{"compound": "LaYGaAl", "space_group": "F-43m", "method": "PET-OMAD-S (machine-learned potential)", "formation energy from the elements [eV per atom]": -0.47}
{"compound": "BaCaZnSn", "space_group": "F-43m", "method": "HSE", "remark": "doubtful: it includes the strain energy of another functional's geometry", "formation energy from the elements [eV per atom]": -0.48}
{"compound": "ScPtNiCu", "space_group": "Pmmm", "method": "mBEEF", "formation energy from the elements [eV per atom]": -0.69}
{"compound": "CoMoF6", "space_group": "R-3", "method": "HSE", "remark": "not the ground state", "formation energy from the elements [eV per atom]": -2.60}